| Compound | Symmetry | System | Functional | Result |
|---|---|---|---|---|
| tetragonal MgGa2Te4 | P-42m | - | LDA | formation energy -0.41 eV per atom |
| GaAl2NP2 | Cm | - | PET-MAD-S 1.6 (machine-learned potential) | VRH shear modulus G 67.42 GPa; E_VRH 167.3 GPa; VRH Poisson's ratio 0.240; empirically predicted hardness H_V 10.18 GPa; isotropic aggregate V_P 7.688 km s⁻¹; transverse wave speed c_T in a polycrystalline solid 4.494 km s⁻¹ |
| trigonal SrEuCu2As2 | P-3m1 | - | PBEsol | volume 20.8 Å^3/atom |
| hexagonal TiAu2Al | P6_3/mmc | - | PBEsol | formation energy -0.43 eV per atom |
| hexagonal Ni2SnSb | P-6m2 | +1.2% (0001) biaxial strain | PBEsol | electron-phonon resistivity at 300 K 7.3 μΩ·cm |
| rhombohedral NaLaSe2 | R-3m | - | MS2 | computed lowest direct bandgap 2.907 eV |
| cubic MnRhPtSn | F-43m | - | AM05+SOC | net spin moment 1.08 μB per atom |
| ZrSi2C3 | Imm2 | - | r²SCAN | volume 12.1 Å^3/atom |
| rhombohedral CdCN2 (cadmium carbodiimide) | R-3m | under biaxial strain of +3% in the (11-20) plane, other dimensions fixed | r²SCAN | ΔE vs. the undeformed cell 18.30 meV atom⁻¹; half-trace of the in-plane stress tensor (compression negative) 7.137 GPa |
| MnFe2Si | Fm-3m | +0.75% uniaxial strain along [001] | PET-OMat-S (machine-learned potential) | ΔE vs. the undeformed cell 0.413 meV atom⁻¹; σ (uniaxial, tension positive) 1.645 GPa |
| tetragonal Mg4RhAg | P4/mmm | at p = 1.5 GPa | r²SCAN | dilatation ΔV/V -2.173 % |
| orthorhombic Ag2PS3 (silver hexathiohypodiphosphate) | Imm2 | - | r²SCAN | lowest Γ-point phonon frequency excluding acoustic modes (imaginary reported as negative) 41.23 cm-1 |